r²SCAN predicts that a dilute Ti dopant in Nb₄N₅ (I4/m) has a heat of solution of Ti on Nb's site of -4.01 eV, a heat of solution of Ti on Nb's site at saturation of 0.41 eV, a change of volume by one atom of Ti on Nb's site of -2.0 Å³ and a binding energy of Ti on Nb's site with a vacancy of -0.13 eV.